Calculations on V$_{4}$W$_{3}$(001) in I4/mmm with r²SCAN yield a surface formation energy of 3.1 J m⁻².
With r2SCAN+rVV10, we obtain for Ag$_{2}$S$_{3}$SnTeZn(111) in Cm a surface formation energy of 0.5 J m⁻².
Calculations on CdPtSc(010) in Cmcm with r²SCAN yield a surface formation energy of 1.2 J m⁻².
With r²SCAN, we obtain for Ge$_{4}$Hf$_{4}$Ni(114) in C2/m (non-spin-polarized) a surface formation energy of 1.5 J m⁻².
Calculations on N$_{6}$Sc$_{5}$Ti(131) in C2/m with r²SCAN yield a surface formation energy of 1.4 J m⁻².
With r²SCAN, we obtain for the (02-1) surface of Bi7Ta3O18 in P1 a surface formation energy of 0.8 J m⁻².
Calculations on the (121) surface of orthorhombic LaInO3 in Pnma with r²SCAN yield a surface formation energy of 1.2 J m⁻².
Calculations on BiInO$_{2}$(10$\bar{1}$0) in P6$_{3}$/mmc with r2SCAN+rVV10 yield a surface formation energy of 0.9 J m⁻².